DFT (PBEsol) gives Sc$_2$CaSrP$_2$O$_2$ (space group Pm, no. 6) (remark: doubtful: the cell and its end members may not have kept one structure) an alloy formation enthalpy from the Pmc21 parent compounds SrScPO and CaScPO of 31.57 meV atom⁻¹.